When the gas-phase dissociation SnMe2I⁺ → SnMe2⁺ + I is calculated with ωB97M-V//ωB97X-D3(BJ) (remark: not checked against measurements), the dissociation energy at 0 K is 2.60 eV.

We ran ωB97M-V//ωB97X-D3(BJ) on the gas-phase dissociation TaF4(NHtBu)⁺ → TaF3(NHtBu) + F⁺ (remark: not checked against measurements; the ion is at best metastable) and found that its dissociation energy at 0 K is 14.46 eV.

We ran ωB97M-V//ωB97X-D3(BJ) on the gas-phase dissociation Se(vinyl)Cl⁺ → SeCl + C2H3⁺ (remark: not checked against measurements) and found that its dissociation energy at 0 K is 2.91 eV.

We ran ωB97M-V//ωB97X-D3(BJ) on the gas-phase dissociation Rh(acac)3⁺ → Rh(acac)2⁺ + acac (acac: acetylacetonato) (remark: not checked against measurements; a ground state's spin is unsure) and found that its dissociation energy at 0 K is 2.85 eV.

We ran ωB97M-V//ωB97X-D3(BJ) on the gas-phase dissociation ZrF4(SMe2)⁺ (in loosely held pieces) → ZrF3(SMe2)⁺ + F (remark: not checked against measurements) and found that its dissociation energy at 0 K is 3.59 eV.

We ran ωB97M-V//ωB97X-D3(BJ) on the fragmentation pathway [SiFCl]⁺ → SiF + [Cl]⁺ (gas phase) (remark: not checked against measurements) and found that its dissociation energy at 0 K is 7.60 eV.

We ran ωB97M-V//ωB97X-D3(BJ) on the gas-phase dissociation TiF(NMe2)⁻ → TiF + NMe2⁻ (remark: not checked against measurements) and found that its dissociation energy at 0 K is 3.62 eV.

We ran ωB97M-V//ωB97X-D3(BJ) on the reaction TaCl5(NH3)⁺(g) → TaCl5⁺(g) + NH3(g) (remark: not checked against measurements) and found that its dissociation energy at 0 K is 1.72 eV.

We ran ωB97M-V//ωB97X-D3(BJ) on the fragmentation pathway [SF4Cl]⁺ → SF3Cl + [F]⁺ (gas phase) (remark: not checked against measurements) and found that its dissociation energy at 0 K is 9.97 eV.

When the gas-phase dissociation AlH2(SiMe3)⁻ → AlH2⁻ + SiMe3 is calculated with ωB97M-V//ωB97X-D3(BJ) (remark: not checked against measurements), the dissociation energy at 0 K is 2.43 eV.

We ran ωB97M-V//ωB97X-D3(BJ) on the gas-phase dissociation SiCl(OMe)2⁺ → Si(OMe)2 + Cl⁺ (remark: not checked against measurements) and found that its dissociation energy at 0 K is 9.03 eV.

When the gas-phase dissociation CuCl(C2Me2)⁻ → Cu(C2Me2) + Cl⁻ (C2Me2: 2-butyne) is calculated with ωB97M-V//ωB97X-D3(BJ) (remark: not checked against measurements), the dissociation energy at 0 K is 1.94 eV.

When the gas-phase dissociation IrF2Cl⁻ → IrFCl⁻ + F is calculated with ωB97M-V//ωB97X-D3(BJ) (remark: not checked against measurements; a ground state's spin is unsure), the dissociation energy at 0 K is 3.69 eV.

When the gas-phase dissociation SiHMeCl⁺ → SiMeCl + H⁺ is calculated with ωB97M-V//ωB97X-D3(BJ) (remark: not checked against measurements), the dissociation energy at 0 K is 8.64 eV.

When the reaction PO2(OH)⁺(g) → PO2⁺(g) + OH(g) is calculated with ωB97M-V//ωB97X-D3(BJ) (remark: not checked against measurements), the dissociation energy at 0 K is 3.40 eV.

We ran ωB97M-V//ωB97X-D3(BJ) on the gas-phase dissociation Rh(MeCp)(C2H4)2⁻ → Rh(C2H4)2 + MeCp⁻ (remark: not checked against measurements; the ion is at best metastable) and found that its dissociation energy at 0 K is 1.55 eV.

We ran ωB97M-V//ωB97X-D3(BJ) on the fragmentation pathway [GaH2(OH)]⁺ → GaH(OH) + [H]⁺ (gas phase) (remark: not checked against measurements) and found that its dissociation energy at 0 K is 6.35 eV.

When the gas-phase dissociation NiCpH⁺ (rearranged) → NiCp⁺ + H is calculated with ωB97M-V//ωB97X-D3(BJ) (remark: not checked against measurements), the dissociation energy at 0 K is 2.71 eV.

We ran ωB97M-V//ωB97X-D3(BJ) on the gas-phase dissociation SiHEt3⁺ → SiEt3⁺ + H (remark: not checked against measurements) and found that its dissociation energy at 0 K is 0.98 eV.

We ran ωB97M-V//ωB97X-D3(BJ) on the reaction Ga(CF3)3⁺(g) → Ga(CF3)2(g) + CF3⁺(g) (remark: not checked against measurements) and found that its dissociation energy at 0 K is 1.49 eV.

When the gas-phase dissociation B(tBu)Cl2⁺ → BCl2 + tBu⁺ is calculated with ωB97M-V//ωB97X-D3(BJ) (remark: not checked against measurements), the dissociation energy at 0 K is 1.17 eV.

We ran ωB97M-V//ωB97X-D3(BJ) on the gas-phase dissociation PH(NMe2)⁻ → PH + NMe2⁻ (remark: not checked against measurements) and found that its dissociation energy at 0 K is 3.26 eV.

We ran ωB97M-V//ωB97X-D3(BJ) on the gas-phase dissociation SiCl2(C2H4)⁻ (rearranged) → SiCl2⁻ + C2H4 (remark: not checked against measurements) and found that its dissociation energy at 0 K is 0.47 eV.

When the gas-phase dissociation AlMe3(CO)⁺ → AlMe2(CO) + CH3⁺ is calculated with ωB97M-V//ωB97X-D3(BJ) (remark: not checked against measurements), the dissociation energy at 0 K is 4.25 eV.